First-principles data

ZnO (P63mc) at a doping level of 2.6×10²¹ cm⁻³ (6.25% substitution of O by I) (periodically repeated neutral dopants, lattice constants fixed at the undoped r2SCAN values, no SOC) was studied in DFT-r2SCAN (remark: not checked against measurements; the structure may be peculiar to so small a cell), where its no. of mobile electrons per dopant atom equals 1.
Within TASK on r2SCAN geometries, P-4m2 InAlP₂ doped with 1.4×10²¹ cm⁻³ Si (12.5% of the In sites) (ordered alloy, neutral dopants in a periodic supercell, undoped r2SCAN lattice parameters, without SOC) (remark: not checked against measurements) is found to have a no. of mobile electrons per dopant atom of 1.